Crystal	System	Theory	Remark	Result
β-Si3N4(0001) with 6.0 NH2 and 6.0 NH per nm²	N atom (in H8NSi3; bonded to 3 Si) of the adsorbed product of the step N-H* + SiH3(NSi2H6) → N-SiH2(NSi2H6)* + H2, coverage 0.67 per nm²	r2SCAN ΔSCF on r2SCAN+rVV10 geometries	not checked against measurements; the product may have lower forms	ΔBE(N 1s) vs. gas-phase SiH₃(NSi₂H₆) (reference N bonded to 3 Si) -1.61 eV; initial-state contribution to the nitrogen 1s chemical shift from nitrogen with 3 bonded silicon neighbours in SiH₃(NSi₂H₆) vapour -0.62 eV; N 1s final-state shift (screening part only) vs. N bonded to 3 Si in SiH₃(NSi₂H₆)(g) -0.99 eV
(101) face of alpha-cristobalite SiO₂ carrying 4.9 hydroxyls per square nanometre as single silanols	N atom (in H3N2Ni; bonded to H, N and Ni; accepting an H bond from O) of the adsorbed product of the step O-Ni(acac)* + N2H4 → O-Ni(NHNH2)* + Hacac (earlier: Ni(acac)2 binds at O-H and loses acac as Hacac), adsorbed at an areal density of 0.61/nm²	HSE06 ΔSCF on r2SCAN+rVV10 geometries	not checked against measurements; the product may have lower forms	N 1s CLS vs. the N site with 2 H and one N as bonded neighbors in gas-phase N₂H₄ -0.24 eV
hydroxylated m-HfO₂(001) slab with 7.6 bridge-bonded OH per nm² of surface	N atom (in C8H25N4Sn; bonded to 2 C and Sn) of reacted Sn(NMe2)4 (turned into C8H25N4Sn (with H from the slab, on Hf and O)), adsorbed at an areal density of 0.95/nm²	PBEsol ΔSCF on r2SCAN+rVV10 geometries	not checked against measurements; other products may be lower	shift in N 1s binding energy from that of N bonded to 2 C and Sn in tetrakis(dimethylamido)tin(IV) vapour -0.42 eV